Computed values

r2SCAN+rVV10 run on clean AlAs(110), band of the antisymmetric deformation of CH3 bonded to C (6 modes per cell) at the reacting site after the step AsH2C(CH3)3(g) → AsHC(CH3)3* + H* (at two bonded surface atoms (bare Al and bare As)), 1.4 nm² cell (remark: the product may have lower forms) finished: harmonic wavenumber of the band's lowest mode = 1454 cm-1, harmonic wavenumber of the band's highest mode = 1496 cm-1
r2SCAN+rVV10 run on Mg grown pseudomorphically on V(100) finished: biaxial misfit strain (positive if stretched) (against fcc (100) at the same volume per atom) = -6.1 %
DFT-r2SCAN run on In-Ga-Zn oxide (amorphous, 1:1:4 metal atomic ratio), O atom (bonded to 1 In and 3 Zn; 2.67 Å from the defect) (the higher in shift of 2 such) at an O vacancy holding one H (charge -1; as H on metal; the missing O was bonded to 4 Zn; nearest metals Zn at 1.5 Å, Zn at 1.7 Å, In at 2.1 Å, Zn at 2.7 Å and Zn at 3.3 Å) (remark: not checked against measurements; a learned potential made the glass; it may ionize in a larger cell; metals trap two of the electrons, and in HSE06 such forms are almost never as stable as charge +1; without the cell's charged background, about 0.2 eV higher per unit of positive charge; with the core hole its sign may differ) finished: initial-state O 1s binding-energy shift (relative to its element's mean in the defect-free film) = -0.11 eV, initial-state O 1s binding-energy shift (relative to the same atom without the defect) = -0.08 eV
r2SCAN on r2SCAN+rVV10 geometries run on unsupported (010) nanosheet comprising 5 cationic layers of orthorhombic Pca21-ZrO2, polar axis c, bare (remark: not checked against measurements; it may have no barrier to the lower form; only metastable) finished: surface energy (mean of both faces) = 1.9 J/m2, energy relative to the bulk monoclinic (P21/c) phase = 696.0 meV per cation, magnitude of the difference between its faces' vacuum levels = 0.05 eV